Computed values

CsCaWReO8 in P2/c by r2SCAN → B_0 39 GPa
Be₂Ge₅N₈ in No. 12 by r2SCAN → B_0 170 GPa
V₂GaB (vanadium gallium boride) in No. 194 by PBEsol → B_0 171 GPa
Zn₇O₆S in No. 173 by r2SCAN → B_0 135 GPa
NbI₃ (niobium iodide) in No. 59 by r2SCAN+rVV10 → B_0 16 GPa
NbSI3 in C2 by r2SCAN+rVV10 → B_0 14 GPa
BaLa₃LuSi₃O₁₃ in No. 4 by r2SCAN → B_0 126 GPa
intermetallic V₂Mo in No. 164, non-spin-polarized by r2SCAN → B_0 219 GPa
ZnP2N4 in R-3 by r2SCAN → B_0 226 GPa
La₂Mn₂O₇ (lanthanum manganese oxide) in No. 227 by r2SCAN+U → B_0 177 GPa
FeNi₃B₂ (iron nickel boride) in No. 42 by r2SCAN → B_0 257 GPa
Be5SiAs2Se4 in P-4m2 by r2SCAN+rVV10 → B_0 83 GPa